{"formula": "orthorhombic TaBiKCs4O3", "sg": "Pca21, #29", "case": "NM calculation", "xc": "r2SCAN+rVV10", "volume [Å³ per atom]": 38.7}
{"formula": "orthorhombic Al3Au2AgO6", "sg": "Cmcm, #63", "xc": "DFT-r2SCAN", "net magnetic moment [μB per atom]": 0.00}